* β-Ga2O3 (C2/m) with V on 1.67% of the Ga sites (6.3×10²⁰ cm⁻³), periodic array of neutral dopants, site beside 6 O, at the undoped r2SCAN lattice, no spin-orbit coupling: LAK on r2SCAN geometries (remark: not checked against measurements) band-center energy of the second-lowest V d level in the minority-spin conduction band, referenced to the VBM 5.78 eV, bottom of the second-lowest minority-spin V d level in the conduction band above the valence band edge 5.59 eV, top of the second-lowest minority-spin d level of V in the conduction band relative to EV 6.00 eV, occupation of the second-lowest minority-spin V d level in the CB 0.0 %, V projection of the second-lowest V d level in the minority-spin conduction band 62 %
* β-phase Ga₂O₃ (C2/m) at a doping level of 1.6×10²¹ cm⁻³ (V substituting for 4.17% of the Ga atoms), ordered neutral dopants, site CN = 6 (O neighbors), undoped-host lattice (r2SCAN), site sym. m, w/o SOC: DFT-r2SCAN (remark: not checked against measurements) band-center energy of the second-lowest V d level in the minority-spin conduction band, referenced to the VBM 5.92 eV, bottom of the second-lowest minority-spin V d level in the conduction band above the valence band edge 5.29 eV, top of the second-lowest minority-spin d level of V in the conduction band relative to EV 7.17 eV, occupation of the second-lowest minority-spin V d level in the CB 0.0 %, V projection of the second-lowest V d level in the minority-spin conduction band 57 %